First-principles data

With PBEsol+D3(BJ), we obtain for monoclinic Mg2Si3O8 (No. 12) a theoretical E_g (direct) of 5.837 eV.

With HSE, we obtain for trigonal Ta2Sn4Pt2PSe15 (No. 156) (widely separated impurity pair) a N(E) within ~0.4 eV of E_F of 0.229 states/eV per atom.

Calculations on orthorhombic KTl (No. 64) with r²SCAN yield a unit cell dimension a of 15.59 Å, a lattice parameter b of 15.29 Å and a c-axis lattice parameter of 8.039 Å.

Calculations on Mg4Pt4ZnIn3 (P-43m) with r2SCAN+D3(BJ)-ATM yield a N(E) within ~0.4 eV of E_F of 0.400 states/eV per atom.

Calculations on cubic SrAlO3 (No. 221) with r2SCAN-L yield a theoretical band gap of 0.00 eV.

Calculations on monoclinic CrCo5 (No. 6) with PBEsol+DMFT yield a largest persistent d-electron local moment in the paramagnet of 0.528 Bohr magnetons, a largest instantaneous d-electron local moment of 2.150 Bohr magnetons and a mass enhancement factor of 1.806.

With MACE-MPA-0 (machine-learned potential), we obtain for tetragonal Cu2ZnBr4 (No. 121) a C44 of 14.42 GPa, a VRH Poisson's ratio of 0.263, a polycrystalline longitudinal sound velocity of 2.704 km/s, a v_t (polycrystal) of 1.535 km/s and a θ_D from the mean sound velocity of 169.1 K.

Calculations on a (101) slab of tetragonal CoCuSn4 (No. 123) (7.2-Å-thick slab) with r²SCAN yield a N(E) within ~0.2 eV of E_F of 0.507 states/eV per atom.